Calculated properties

With PBEsol+DMFT, we obtain for a neutral Ge vacancy in MnGaGe [I4/mmm] (30-atom cell) a long-time d-shell moment in the paramagnet (maximum over sites) of 2.704 Bohr magnetons and a maximum short-time (τ = 0) d-shell moment of 3.084 Bohr magnetons.